DFT results

Cs2NaP [P63/mmc] | PBEsol (remark: doubtful) | length of lattice vector c: 12.95 Å
Mn$_{3}$PtNi$_{2}$ [Pmma] | rev-vdW-DF2+SOC | average DOS within approximately ±0.4 eV of the Fermi level: 0.797 states/eV per atom | highest spin magnetic moment among all atomic sites: 3.552 μB | largest orbital moment magnitude on any atom: 0.065 μB
SnSO$_{3}$ [P2$_{1}$/m] | TPSS | E$_{form}$: -1.19 eV per atom
MnFeHfSi$_{2}$ [I$\bar{4}$m2] | PBEsol | arithmetic mean of the Voigt and Reuss shear moduli: 85.63 GPa | Hill Young's modulus E$_{H}$: 223.4 GPa | elastic constant C$_{11}$: 280.9 GPa | elastic constant C$_{12}$: 155.3 GPa | elastic constant C$_{13}$: 138.0 GPa | elastic constant C$_{33}$: 291.5 GPa